First-principles data

We ran DFT-LDA on Ga-substituted Pbca Hf0.5Zr0.5O2 (antipolar orthorhombic), Ga/(all cations) = 6.25%, compensating O vacancy site fraction = 1.56% (in-plane cell vectors of the polar phase's (001) plane scaled by -3% biaxial strain, own orientation of lowest energy, one special quasi-random Hf15Zr15Ga2O63 cell) (remark: not checked against measurements) and found that its computed E_gap (counting any defect levels) is 3.52 eV. When Si on Se's site in monoclinic As2Se3 (space group P21/c) (on the 4e site with 2 As neighbours at a mean 2.43 Å) is calculated with DD-RSH-CAM (remark: a further charge may be stable), the most positive stable charge is 2 e and the lowest charge state that is stable is -2 e. We ran CCSD(T)//ωB97X-D3(BJ) on the gas-phase dissociative electron attachment e⁻ + CH3CF=CH2 → CH3CFCH + H⁻ (parent molecule: 2-fluoropropene) (remark: not checked against measurements) and found that its 0 K thermochemical limit for the reaction is 4.18 eV. We ran PBE0-D3(BJ)//ωB97X-D3(BJ) on the gas-phase ion-pair formation e⁻ + AlH(iPr) → Al(iPr)⁺ + H⁻ + e⁻ (remark: not checked against measurements) and found that its 0 K thermochemical limit for the reaction is 8.52 eV. When the reaction Si-Si + HF → Si-F + H-Si of one molecule with one Si-Si bond in SiOₓ (amorphous, x = 1.75, cell formula Si40O70) (at one representative 2.32 Å bond, attacked Si coordinated to 3 O and 1 Si, leaving Si coordinated to 2 O and 2 Si at 106°, 106° and 117° to that bond) is calculated with r2SCAN+rVV10 (remark: the glass is a bond-switching model), the ZPE correction to the energy of the reactant complex (relative to the isolated molecule and pristine glass) is 0.08 eV and the ΔZPE of reaction (vs. free molecule + bare glass) is 0.08 eV. When the reaction GaCl3(g) + H* → GaCl2* + HCl(g) (exchange with a surface group; the molecule's Cl atom bonds to the surface group's H atom, and the rest of the molecule stays on the surface) at a surface Ga atom on H/GaN(0001) (3/4 ML H, 1.05 nm² supercell) is calculated with transition-state theory on ωB97M-V//r2SCAN+rVV10 (remark: not checked against measurements; a lower path may exist), the log10 of the reaction rate per free site in s⁻¹ from the gas at 1 Torr and 700 °C is 0.0, the log10 of the reaction rate per free site in s⁻¹ from the gas at 1 Torr and 900 °C is 0.4, the log10 of the reaction rate per free site in s⁻¹ from the gas at 1 Torr and 1100 °C is 0.7, the log10 of the rate constant in s⁻¹ from the adsorbed state at 700 °C is 3.5, the log10 of the rate constant in s⁻¹ from the adsorbed state at 900 °C is 5.2 and the log10 of the rate constant in s⁻¹ from the adsorbed state at 1100 °C is 6.4. When an As_P center in B3 aluminum phosphide (neutral charge state, defect density 1×10²⁰ cm⁻³) is calculated with PBEsol (partly with r2SCAN force constants) + T-matrix and Boltzmann transport (remark: the same calculation in r2SCAN missed its lab check), the average phonon-defect scattering rate at 1 THz is 0.13 ns⁻¹, the average phonon-defect scattering rate at 1.5 THz is 0.92 ns⁻¹, the average phonon-defect scattering rate at 2 THz is 5.1 ns⁻¹, the average phonon-defect scattering rate at 3 THz is 96 ns⁻¹, the average phonon-defect scattering rate at 4 THz is 46 ns⁻¹ and the average phonon-defect scattering rate at 6 THz is 32 ns⁻¹. We ran r2SCAN molecular dynamics on the recoil ejection of SiF from the surface of H-terminated Si(111) (initially one H per surface Si) with 5.2 H atoms per nm² replaced by F (1.15 nm² cell, 0 K, one simulation of a 7.459 eV kick along the outward normal to the whole SiF unit, which is anchored by 3 Si-Si bonds and whose Si sits 1.62 Å below the top atom) and found that its ΔE_pot(t = 146.8 fs) is 6.27 eV.